Calculations on the point defect N_i in wurtzite GaN (charge -1, Cs symmetry) with PBEsol at r2SCAN's lattice yield a N–N bond length at the defect of 1.437 angstrom.

Calculations on an N atom (bonded to N) of intact adsorbed N2O on (-111)-oriented monoclinic HfO2 after surface hydroxylation (2.3 × 10¹⁴ terminal and 2.3 × 10¹⁴ bridging OH groups/cm²) (coverage 0.76 per nm²) with r2SCAN+rVV10 yield a N–N bond length of 1.12 angstrom and a z − z(top heavy atom of the adsorbate-free surface) of 1.5 angstrom.